Calculated properties

At the r2SCAN+rVV10//rev-vdW-DF2 level, C2H4 adspecies on the Al termination of NiAl(100) (remark: the same calculation in rev-vdW-DF2 missed its lab check on binding energies) shows an adsorption Gibbs free energy ΔG_ads(T, p) at T = 200 °C and p = 10 Pa, harmonic approximation of -0.74 eV, an adsorption Gibbs free energy ΔG_ads(T, p) at T = 300 °C and p = 10 Pa, harmonic approximation of -0.49 eV and an adsorption Gibbs free energy ΔG_ads(T, p) at T = 400 °C and p = 10 Pa, harmonic approximation of -0.25 eV.